First-principles data

Task: estimate the DFT-PBEsol result for tetragonal ordered Hf2Ni2AlSb0.5As0.5 (I-4).
Answer: formation enthalpy -0.68 eV per atom

Q: What does PET-OMat-S (machine-learned potential) give for Bi2AsS2 (C2/m)?
A: The formation enthalpy is -0.20 eV per atom.

Task: estimate the DFT (LDA) result for CaCu2Al (R3m) (remark: doubtful: it includes the strain energy of another functional's geometry).
Answer: formation enthalpy -0.16 eV per atom

Task: estimate the DFT-PBEsol result for Cs2GeBr5I (I4mm).
Answer: formation enthalpy -1.26 eV per atom

Q: What does DFT-PBEsol give for monoclinic ordered Sr0.5Ca0.5Au2Al (C2/m)?
A: The formation enthalpy is -0.64 eV per atom.

Task: estimate the DFT-PBEsol result for monoclinic Sn2RbKS2O (C2/m).
Answer: formation enthalpy -0.98 eV per atom

Task: estimate the DFT (r2SCAN) result for monoclinic Zn2Ag3CuGe2Se8 (C2).
Answer: formation enthalpy -0.38 eV per atom

Q: What does DFT (r2SCAN) give for monoclinic Au6Pd3Mn2 (C2/m)?
A: The formation enthalpy is -0.29 eV per atom.

Q: What does PET-OMat-S (machine-learned potential) give for monoclinic AlWMo4 (C2/m)?
A: The formation enthalpy is -0.08 eV per atom.

Q: What does DFT-PBEsol give for Cd4AsSe2I (I-4)?
A: The formation enthalpy is -0.43 eV per atom.

Task: estimate the vdW-DF3-opt1 result for cubic AlIrZrMg (F-43m) (remark: doubtful: it includes the strain energy of another functional's geometry).
Answer: formation enthalpy -0.65 eV per atom

Q: What does DFT (r2SCAN) give for monoclinic V2MgSe4 (C2/m) (remark: doubtful: it includes the strain energy of another functional's geometry)?
A: The formation enthalpy is -0.97 eV per atom.

Q: What does SevenNet-l3i5+D3(BJ) (machine-learned potential) give for K2AuBr5 (C2/m)?
A: The formation enthalpy is -1.16 eV per atom.

Q: What does hybrid DFT (HSE06) give for tetragonal TiAg4Te4 (I-42m)?
A: The formation enthalpy is -0.39 eV per atom.

Q: What does r2SCAN+SOC give for Pt2Cu (Cmcm) (remark: doubtful: it includes the strain energy of another functional's geometry)?
A: The formation enthalpy is -0.11 eV per atom.

Task: estimate the WC result for tetragonal GaZnNb (P4/nmm) (remark: doubtful: it includes the strain energy of another functional's geometry).
Answer: formation enthalpy -0.22 eV per atom

Q: What does DFT (r2SCAN) give for rhombohedral WMoBa3O9 (R3c)?
A: The formation enthalpy is -2.89 eV per atom.

Task: estimate the DFT-PBEsol result for MgHf2O5 (Cmcm).
Answer: formation enthalpy -3.40 eV per atom

Q: What does DFT (r2SCAN) give for monoclinic PtV3N (C2/m)?
A: The formation enthalpy is -0.84 eV per atom.

Task: estimate the DFT (r2SCAN) result for Co3Rh2NiAl6 (Immm) (remark: doubtful: it includes the strain energy of another functional's geometry).
Answer: formation enthalpy -0.75 eV per atom

Q: What does DFT-PBEsol give for Ga5N3Se3 (Pmm2)?
A: The formation enthalpy is -0.42 eV per atom.

Q: What does optB88-vdW give for monoclinic PtNbS2Se2 (Pm) (remark: doubtful: it includes the strain energy of another functional's geometry)?
A: The formation enthalpy is -0.67 eV per atom.

Q: What does AM05 give for orthorhombic ordered FeSi1.75Ge0.25 (Imm2) (remark: doubtful: it includes the strain energy of another functional's geometry)?
A: The formation enthalpy is -0.21 eV per atom.

Q: What does SCAN+rVV10 give for a free-standing 2D crystal of triclinic BiTe2Br4 (P-1) (thickness 1 layer) (remark: doubtful: it includes the strain energy of another functional's geometry)?
A: The formation enthalpy is -0.52 eV per atom.